As2 Ga1 In1 [P3m1, No. 156], on the lattice of InGaP2; PBE; wavenumber of the lowest-lying optical phonon at the Brillouin zone centre (negative if imaginary): 22.75 1/cm
Cr2MnP3 [P-3m1]; SevenNet-0 (machine-learned potential) (remark: doubtful: it relaxed to a cell whose proportions differ from the given one's by over 8%); wavenumber of the lowest-lying optical phonon at the Brillouin zone centre (negative if imaginary): 82.05 1/cm
In1 N6 Sc5 [P-3m1, No. 164]; MACE-MPA-0 (machine-learned potential); wavenumber of the lowest-lying optical phonon at the Brillouin zone centre (negative if imaginary): 82.52 1/cm
As1 B1 Ga1 N1 [R3m, No. 160]; PET-MAD-S 1.6 (machine-learned potential); wavenumber of the lowest-lying optical phonon at the Brillouin zone centre (negative if imaginary): 131.9 1/cm
Mg2 Pb1 [Fm-3m, No. 225], +0.75% biaxial strain in the (001) plane; PBEsol; wavenumber of the lowest-lying optical phonon at the Brillouin zone centre (negative if imaginary): 175.0 1/cm
WC-type MoN [P-6m2, No. 187], +2.4% biaxial strain in the (0001) plane; PET-MAD-S 1.6 (machine-learned potential); wavenumber of the lowest-lying optical phonon at the Brillouin zone centre (negative if imaginary): 314.4 1/cm
Bi1 O4 Sb1 [Cmmm, No. 65]; SevenNet-l3i5 (machine-learned potential); wavenumber of the lowest-lying optical phonon at the Brillouin zone centre (negative if imaginary): 91.14 1/cm
Si1 Ti1 [Cmmm, No. 65]; WC; wavenumber of the lowest-lying optical phonon at the Brillouin zone centre (negative if imaginary): 134.6 1/cm
full-Heusler NbFe2Al, +1.5% biaxial strain in the (001) plane; PET-OMat-S (machine-learned potential); wavenumber of the lowest-lying optical phonon at the Brillouin zone centre (negative if imaginary): 214.1 1/cm
B2Al3P2As3 [Imm2]; PET-MAD-S 1.6 (machine-learned potential); wavenumber of the lowest-lying optical phonon at the Brillouin zone centre (negative if imaginary): 82.27 1/cm
Ge1 N2 Zn1 [R3m, No. 160], -0.8% biaxial strain in the (0001) plane; PBE; wavenumber of the lowest-lying optical phonon at the Brillouin zone centre (negative if imaginary): 126.4 1/cm
KNa2AuO2 [I4mm]; PBEsol; wavenumber of the lowest-lying optical phonon at the Brillouin zone centre (negative if imaginary): 96.11 1/cm; one-third of the trace of the high-frequency dielectric tensor: 3.396; zero-frequency electronic refractive index (directional average): 1.843; birefringence Δn (ne − no): 0.174
InGa3Se4 [P3m1]; PBE+D3(BJ); wavenumber of the lowest-lying optical phonon at the Brillouin zone centre (negative if imaginary): 18.13 1/cm
Ga1 O6 Ta1 Ti1 [P4_2nm, No. 102]; PBE; wavenumber of the lowest-lying optical phonon at the Brillouin zone centre (negative if imaginary): -37.19 1/cm; one-third of the trace of the high-frequency dielectric tensor: 6.100; zero-frequency electronic refractive index (directional average): 2.470
Br2 I1 Pb1 Rb1 [P4/mmm, No. 123]; PBE; wavenumber of the lowest-lying optical phonon at the Brillouin zone centre (negative if imaginary): -37.45 1/cm
rutile WO2; PBEsol; wavenumber of the lowest-lying optical phonon at the Brillouin zone centre (negative if imaginary): 136.2 1/cm
Al1 Sn1 Te2 [P4/mmm, No. 123]; r2SCAN; wavenumber of the lowest-lying optical phonon at the Brillouin zone centre (negative if imaginary): -28.78 1/cm
Pb2SSe [P4/mmm], +3% uniaxial strain along [001]; TPSS; wavenumber of the lowest-lying optical phonon at the Brillouin zone centre (negative if imaginary): -60.14 1/cm
Te2 Zr1, freestanding sheet, +3% biaxial strain in its plane; PET-OMAD-S (machine-learned potential); wavenumber of the lowest-lying optical phonon at the Brillouin zone centre (negative if imaginary): 98.25 1/cm
ScInN2 [P4/mmm], +1% uniaxial strain along [110]; PET-MAD-S 1.6 (machine-learned potential); wavenumber of the lowest-lying optical phonon at the Brillouin zone centre (negative if imaginary): 163.0 1/cm
Ta2Si3Ge [Amm2]; PET-OMAD-S (machine-learned potential); wavenumber of the lowest-lying optical phonon at the Brillouin zone centre (negative if imaginary): 125.8 1/cm
wurtzite InAs [P6_3mc, No. 186], +1.5% shear strain between [1-100] and [11-20]; LDA; wavenumber of the lowest-lying optical phonon at the Brillouin zone centre (negative if imaginary): 37.35 1/cm
C1 Si1 [R-3m, No. 166]; MEAM (force field); wavenumber of the lowest-lying optical phonon at the Brillouin zone centre (negative if imaginary): 328.7 1/cm
WMoS4 [P-6m2]; r2SCAN+D3(BJ)-ATM; wavenumber of the lowest-lying optical phonon at the Brillouin zone centre (negative if imaginary): 26.52 1/cm